Simulation summary

| Compound | Symmetry | Case | lab value | Theory | Remark | Result |
|---|---|---|---|---|---|---|
| Al3Mn4Ti2 | P-3m1, trigonal | - | - | PET-OMat-S (machine-learned potential) | - | volume 13.1 Å³/atom |
| ZrHf2SiSe8 | P-42m, tetragonal | - | - | DFT-HSE06 | - | volume 22.4 Å³/atom |
| SiC | P3m1 | - | SiC (α, P63mc): electron mass 0.6 m_e (averaged effective mass) | revTPSS | - | mean electron mass 0.33 m_e |
| NbNaSe2 | P-6m2, hexagonal | - | - | DFT-HSE06 | - | density 5.602 g/cm³; mean distance to the nearest neighbour 2.696 Å; lattice constant a 3.528 Å; lattice constant c 7.531 Å; mean distance from the Se site to its 3 nearest neighbours 2.612 Å |
| hcp V | P63/mmc | - | - | SCAN | doubtful: it includes the strain energy of another functional's geometry | energy relative to the bcc structure 260.3 meV/atom |
| Ga2CoSc2 | Amm2, orthorhombic | - | - | PBEsol+DMFT | - | largest lasting moment of a d shell in the paramagnet 0.229 μB; largest instantaneous moment of a d shell 1.439 μB; mass enhancement of the quasiparticles 1.234 |
| Ti2Te | C2/m, monoclinic | - | - | DFT-r2SCAN | - | volume 20.6 Å³/atom |
| BaPt3B | P4mm | - | - | DFT-r2SCAN | - | elastic constant C33 192.2 GPa; elastic constant C44 41.79 GPa; Poisson's ratio (Hill average) 0.357; longitudinal speed of sound in a polycrystal 3.783 km/s; transverse speed of sound in a polycrystal 1.786 km/s; elastic Debye temperature 230.2 K |
| Sn4C2AsSe | P-6m2, hexagonal | - | - | DFT-HSE06 | - | density of states within about 0.2 eV of the Fermi level 0.210 states/eV per atom |
| SnZnAl2N4 | Pm, monoclinic | - | - | DFT-r2SCAN | - | hole mass (harmonic mean over directions) 0.609 m_e |
| VSc2AsO8 | Amm2, orthorhombic | (001)-plane biaxial strain: +2.25% | - | DFT-HSE06 | doubtful: two programs disagree under PBEsol | energy relative to the unstrained cell 7.343 meV/atom |
| BaCoZn3 | Pm-3m | - | - | OFR2 | - | volume 20.6 Å³/atom |
| TaMnBa2O6 | I4/mmm, tetragonal | - | - | PBE+U | - | energy of formation -3.10 eV/atom |
| Co3FeY2 | R-3m, rhombohedral | - | - | MS2 | - | density of states within about 0.2 eV of the Fermi level 0.567 states/eV per atom; spin polarisation near the Fermi level -33.46 %; largest spin moment on one atom 2.287 μB |
| NiCo2Fe5 | R3m, rhombohedral | (0001)-plane biaxial strain: +2.4% | - | DFT-PBEsol | - | net moment 2.14 μB/atom |
| magnesium boron nitride (Mg3BN3) | P4/mmm, tetragonal | ε_[001] = +0.5%, uniaxial | - | PET-OMat-S (machine-learned potential) | - | energy relative to the unstrained cell 0.169 meV/atom; uniaxial stress, positive in tension 1.003 GPa |
| Tl5Ti4Sc | P4/mmm, tetragonal | - | - | DFT-PBEsol | - | net moment 0.00 μB/atom |
| Ge3Si6C5 | R3m, rhombohedral | P = 2 GPa | - | GFN1-xTB (tight binding) | doubtful: it relaxed to a cell whose proportions differ from the given one's by over 8% | density of states within about 0.4 eV of the Fermi level 0.295 states/eV per atom |
| Cu3Au-type PtNi3 | - | - | - | BLYP | - | calculated band gap 0.00 eV |
| Pb2Hg2KRb3 | Pm, monoclinic | - | - | HSEsol | - | calculated smallest direct gap 0.609 eV |
| cesium tetrabromomanganate(II) (Cs2MnBr4) | I4/mmm, tetragonal | with the lattice vectors of Cs2MnCl4 | - | DFT-PBEsol | - | density of states within about 0.2 eV of the Fermi level 0.035 states/eV per atom; spin polarisation near the Fermi level -29.33 %; elastic constant C11 64.19 GPa; elastic constant C12 20.98 GPa; elastic constant C13 24.37 GPa; elastic constant C33 74.39 GPa |
| PdCaP | P6_3/mmc, hexagonal | - | - | RPA@r²SCAN | doubtful: it includes the strain energy of another functional's geometry | energy of formation -1.01 eV/atom |
| RuNi3Pt2 | P3m1 | - | - | DFT-r2SCAN | doubtful: it includes the strain energy of another functional's geometry | energy of formation 0.09 eV/atom |
| tetragonal scheelite BiVO4 | I41/a | +1.6% biaxial strain in the (001) plane | - | DFT-HSE06 | - | mean electron mass 1.12 m_e |